Computed values

ordered Ga0.625Al0.375Te0.375Se0.625 (space group P3m1, #156), Fe_Ga center (site 4 of 5), 1 in 15 | HSE06+D3(BJ) (remark: doubtful) | calculated widest gap near the Fermi level: 0.370 eV
La3Ga (space group P63/mmc, #194), Si_Ga center, 1 in 6 | hybrid DFT (HSE06) | density of states within about 0.4 eV of the Fermi level: 0.804 states/eV per atom
LuNiGa2 (space group Cmcm) | DFT (r2SCAN) | density: 9.543 g/cm³ | mean distance to the nearest neighbour: 2.537 Å | lattice constant a: 4.057 Å | lattice constant b: 9.801 Å | lattice constant c: 6.530 Å | mean distance from Lu to its 13 nearest neighbours: 3.018 Å
ordered AlP0.25As0.5Sb0.25 (space group I-42m, #121), (100) slab, 8.6 Å film | DFT (r2SCAN) | ionization potential: 5.01 eV
Cs2PdCuCl6 (space group I4/mmm, #139), neutral Cs_i center, 30-atom cell, from the pure elements | DFT (LDA) (remark: doubtful: it includes the strain energy of another functional's geometry) | formation energy: -1.42 eV
ordered MoP0.75As1.25 (space group Cm, #8), neutral P_Mo center (next to 5 As and 3 P), 36-atom cell | DFT (r2SCAN) | density of states within about 0.4 eV of the Fermi level: 0.318 states/eV per atom
EuAg5 (space group P6/mmm, #191), K_Eu center, 1 in 6 | PBEsol+SOC | density of states within about 0.4 eV of the Fermi level: 1.067 states/eV per atom | net spin moment of the cell: 35.58 μB | largest spin moment on one atom: 6.566 μB | largest orbital moment on one atom, in size: 0.360 μB
AgInBi (space group F-43m, #216), (110) slab, 7.2 Å film | DFT (LDA) (remark: doubtful) | density of states within about 0.2 eV of the Fermi level: 0.533 states/eV per atom
RuCoNi2 (space group P-6m2, #187), (11-20) slab, 7.6 Å film | DFT (PBEsol) | mean distance to the nearest neighbour: 2.398 Å | distance between the film's outermost nuclei: 6.308 Å | shortest distance between two atoms: 2.327 Å
Sc3Te4 (space group Cmmm, #65), Br_Te center (5-fold site), 1 in 16 | DFT (r2SCAN) | density of states within about 0.4 eV of the Fermi level: 0.450 states/eV per atom
CaPd2NiGa4 (space group R-3m, #166), (10-10) slab, 4.8 Å film | HISS | work function: 4.08 eV
MoZn3 (space group Pm-3m, #221) | DFT (PBEsol) | volume: 13.8 Å³/atom
Cs2ScCl5 (space group P4/mmm, #123), Zr_Sc center, 1 in 4 | vdW-DF2 (remark: doubtful: it includes the strain energy of another functional's geometry) | substitution energy: 2.00 eV
CuMoO4-III, Hf_Cu center, 1 in 4 | r2SCAN+rVV10 (remark: not the ground state) | net spin moment of the cell: 1 μB | largest spin moment on one atom: 0.329 μB
ScPdGa (space group Pnma, #62), (001) slab, 7.5 Å film | DFT (PBEsol) | density of states within about 0.2 eV of the Fermi level: 0.768 states/eV per atom
MgHf2C (space group R-3m, #166), (11-20) slab, 8.1 Å film | SevenNet-0 (machine-learned potential) | surface energy: 1.69 J/m2
Ta2V3Co (space group R-3m), neutral Co-on-V antisite, 24-atom cell | MS-B86bl | density of states within about 0.4 eV of the Fermi level: 1.109 states/eV per atom
Ca2BN2F (space group Pnma), (001) surface, 5.0 Å film | WC | electron affinity: 1.88 eV
B5P2AsSb2 (space group Imm2, #44), (010) slab, 3.4 Å film | DFT (r2SCAN) | mean distance to the nearest neighbour: 1.936 Å | distance between the film's outermost nuclei: 6.865 Å | shortest distance between two atoms: 1.826 Å
ordered Ga0.4Al0.6As0.6Sb0.4 (space group Imm2, #44), neutral V_Al center (next to 4 Sb), 30-atom cell | hybrid DFT (HSE06) | calculated widest gap near the Fermi level: 0.673 eV | calculated gap between filled and empty levels: 0.000 eV
ordered NbWS3.5Se0.5 (space group P1, #1) | GFN1-xTB (tight binding) | density of states within about 0.4 eV of the Fermi level: 0.756 states/eV per atom
FePt3 (space group I4/mmm, #139), (100) slab, 3.9 Å film | PBEsol+SOC | work function: 5.32 eV
MgMnAu2 (space group P4/mmm, #123), (110) slab, 6.8 Å film | mBEEF | magnetic moment: 1.15 μB/atom
ordered Hf0.75Ti0.25SeTe (space group P3m1, #156), neutral V_Te center (site 1 of 4), 36-atom cell, from the pure elements | optB88-vdW (remark: doubtful: it includes the strain energy of another functional's geometry) | formation energy: 1.77 eV
NbIr (space group P4/mmm), Gd substituting for Nb, 1 in 16 | DFT (PBEsol) | substitution energy: 0.95 eV
ordered SiSe0.25S0.75 (space group C2, #5) | hybrid DFT (HSE06) | calculated band gap: 0.78 eV
ScI3 (space group R-3, #148), two-dimensional structure, 4 layers | vdW-DF2 | electron affinity: 4.44 eV
BaPt3Ni2 (space group P6/mmm, #191), neutral Pt_Ni center, 36-atom cell | DFT (r2SCAN) | mean outward shift of the defect site's first shell of neighbours: 0.076 Å | largest shift of a host atom: 0.080 Å
LaIr2CoAl4 (space group R-3m), Fe substituting for Ir, 1 in 8 | DFT (r2SCAN) | density of states within about 0.4 eV of the Fermi level: 0.455 states/eV per atom
Ti2NiAu (space group P4mm, #99) | SevenNet-0 (machine-learned potential) (remark: without LO-TO splitting) | highest zone-center phonon: 259 cm-1
Sr2Au7Zn (space group P-4m2, #115), neutral V_Au center (site 4 of 5), 30-atom cell | DFT (PBEsol) | density of states within about 0.4 eV of the Fermi level: 0.380 states/eV per atom
BaTa2O6 (space group P-31m, #162) | vdW-DF2 | calculated widest gap near the Fermi level: 3.973 eV | calculated gap between filled and empty levels: 3.973 eV [observed: BaTa2O6 (orthorhombic): band gap = 4.1 eV]